Computed values

Q: What does DFT (PBEsol) give for a neutral In-on-Ag antisite in Ca2AgIn5 in I4/mmm (32-atom cell, from the pure elements)?
A: The energy of formation is -0.45 eV.

Q: What does DFT (r2SCAN) give for rock salt PuSe?
A: The average DOS within approximately ±0.4 eV of the Fermi level is 1.208 states/eV per atom, the degree of spin polarisation around E_F is 80.42 % and the maximum local spin moment is 5.226 μ_B.

Task: estimate the DFT (r2SCAN) result for VTc in Pm-3m.
Answer: average DOS within approximately ±0.2 eV of the Fermi level 0.343 states/eV per atom and mean carrier speed at the Fermi energy 6.279 10⁵ m/s

Task: estimate the hybrid DFT (HSE06) result for the Hf2NbGa (110) surface in No. 123 (12.1 Å thick film).
Answer: calculated band gap 0.00 eV

Q: What does DFT (r2SCAN) give for Y6NiSb2 in P-62m?
A: The average DOS within approximately ±0.4 eV of the Fermi level is 0.707 states/eV per atom, the degree of spin polarisation around E_F is 8.21 % and the maximum local spin moment is 0.467 μ_B.

Task: estimate the DFT (r2SCAN) result for Ti5Se2S2 in No. 12.
Answer: ρ 4.927 g/cm3, nearest-neighbor distance averaged over all atoms 2.507 Å, a 13.43 Å, lattice parameter b 3.430 Å, lattice parameter c 9.314 Å and lattice angle β of the conventional cell 133.5 deg

Q: What does GW (G₀W₀@HSE06) give for ordered Pt2AgSe0.5S2.5 in No. 8?
A: The calculated band gap is 0.59 eV.

Task: estimate the PBEsol+D3(BJ) result for ordered Zn0.625Hg0.375Se0.5Te0.5 in No. 8.
Answer: calculated band gap 0.00 eV

Q: What does r²SCAN-L give for A15 Cr3Rh?
A: The average DOS within approximately ±0.4 eV of the Fermi level is 1.450 states/eV per atom.

Q: What does rev-vdW-DF2 give for tin at the antimony position (SnSb) (site 1 of 4) in Al7P2AsSb4 in No. 160 (substituted fraction x = 1/16) (remark: doubtful)?
A: The total spin moment per cell is 0.473 μ_B and the maximum local spin moment is 0.123 μ_B.

Q: What does WC give for neutral lithium at an interstitial site (Li(i)) in TlGeVCl6 in No. 149 (27 atoms per supercell, pure elements as reference) (remark: doubtful: it includes the strain energy of another functional's geometry)?
A: The energy of formation is -2.40 eV.

Task: estimate the HSE06+D3(BJ) result for arsenic at the sulfur position (AsS) (site 4 of 5) in ordered HfSnS2.5Se1.5 in No. 156 (substituted fraction x = 1/15).
Answer: calculated energy gap between occupied and unoccupied states 0.000 eV